Computed values

Zr₂TaRh [P4/mmm, no. 123], (110) slab, 4.6 Å thick film; vdW-DF3-opt2; E_vac − EF: 3.98 eV
LiSb₃O₄Cl₂ [Amm2, no. 38], (110) slab, 7.5 Å thick film; TM; E_vac − E_VBM: 6.12 eV
Mo₂V₂S₇Se [P3m1, no. 156], neutral Vac_{S} (site 6 of 7), simulation box of 36 atoms; r2SCAN+D3(BJ); average nearest-neighbor outward relaxation at the defect site: -0.008 Å; maximum atomic displacement in the host lattice: 0.094 Å
Ga₂TeSe₄ [I4/m, no. 87]; HSE06; compression modulus: 15 GPa
BeTl₂SiTe₄ [I4̄2m, no. 121], (100) slab, 4.2 Å thick film; PBEsol; E_vac − E_VBM: 5.19 eV
Li₂NiIn [F4̄3m, no. 216], Zn_{Li} (next to 4 Li and 4 Ni), 1/16 substitution; PBEsol; electronic DOS in a window of about ±0.4 eV centered on the Fermi energy: 0.450 states/eV per atom
BaTiBi₃ [P6₃/mmc, no. 194], Sr_{Ba}, 1/6 substitution; r2SCAN+rVV10 (remark: doubtful: it includes the strain energy of another functional's geometry); energy of substitution: 0.60 eV
CaNiSb₂ [P4/nmm, no. 129]; SevenNet-0 (machine-learned potential); frequency of the lowest Γ-point optical mode (negative values denote imaginary frequencies): -58.14 1/cm
K₃Ta₂PbO₉ [P3̄m1, no. 164], Ba_{K} (site 1 of 2), 1/6 substitution; r²SCAN; energy of substitution: -4.89 eV
Cu₂GeS₃ (copper germanium sulfide) [Imm2, no. 44], Si_{Cu}, x_Si = 25%; r2SCAN+rVV10; electronic DOS in a window of about ±0.4 eV centered on the Fermi energy: 0.293 states/eV per atom
Cs₂WSBr₅ [I4mm, no. 107], P_{S}, 1/4 substitution; PET-MAD-S 1.6 (machine-learned potential); energy of substitution: 1.50 eV
PbSnS₂ [P2₁/c, no. 14], In_{Pb}, 1/8 substitution; rVV10; calculated largest Eg near the Fermi energy: 0.330 eV; calculated energy of the lowest unoccupied state relative to the highest occupied state: 0.000 eV [measured: undoped PbSnS2 (Pnma): optical gap 1.05 eV]
TaNbW₂ [P4/mmm, no. 123], (110) slab, 6.8 Å thick film; PET-OMAD-S (machine-learned potential); surface energy per unit area: 2.99 J/m^2
TaSi₂ (tantalum disilicide) [P3₂12, no. 153], Ag_{Ta}, 1/9 substitution; vdW-DF3-opt2 (remark: doubtful: it includes the strain energy of another functional's geometry); energy of substitution: 3.67 eV
YScCu [I4mm, no. 107], (110) slab, 7.0 Å thick film; r2SCAN+D3(BJ)-ATM; electronic DOS in a window of about ±0.2 eV centered on the Fermi energy: 1.418 states/eV per atom
Mg2SiO4 [Cmc21], Ti substituting for Si, 1 in 10; r2SCANh; calculated largest Eg near the Fermi energy: 4.190 eV; calculated energy of the lowest unoccupied state relative to the highest occupied state: 4.190 eV [measured: undoped Mg2SiO4 (forsterite, Pnma): band gap 7.8 eV]